Calculated properties

crystal & case & theory & remark & result \\
\hline
In-adatom-stabilized clean InN(0001)-(2×2) surface & neutral P atom on N's site, 1.30 nm² cell & r²SCAN+rVV10 & includes a rearrangement of the surface & mean length of the P atom's bonds to the host (in the fourth atomic layer) 2.58 Å \\
SiH3 adsorbed on Ru(0001) precovered with 6.9 Cl per nm² & 1.02 nm² cell & RPBE//rev-vdW-DF2 & the same calculation in rev-vdW-DF2 missed its lab check on clean surfaces & formation energy (against SiH4(g) and H2(g)) -0.16 eV; change in adsorption energy from the clean surface (positive if weaker) 1.80 eV \\
4H-SiC & C$_{Si}$–Cl$_{C}$, 4H polytype, charge +2, spin 1/2, on the hexagonal site of Si and the quasi-cubic site of C, about Cs symmetry, nucleus: Si with 4 C at 1.87 to 1.91 Å, 2.61 Å from the atom with the most spin, mean of 2 alike & HSE06 & the isotropic part lacks core polarization & isotropic ²⁹Si hyperfine coupling a -56.2 MHz; axial ²⁹Si hyperfine coupling b (A∥ = a + 2b) -3.45 MHz \\
lone C ad-atom on Ag(110) & - & transition-state theory on r²SCAN+rVV10 & this method missed its lab check on barriers; the adatom is metastable, as it's lower once it enters or rearranges the surface & rate per path of hopping in the easiest direction (25 °C) 1.4e+09 s⁻¹; rate per path of hopping in the easiest direction (100 °C) 7.3e+09 s⁻¹; rate per path of hopping in the easiest direction (250 °C) 5e+10 s⁻¹; rate per path of hopping in the easiest direction (400 °C) 1.4e+11 s⁻¹ \\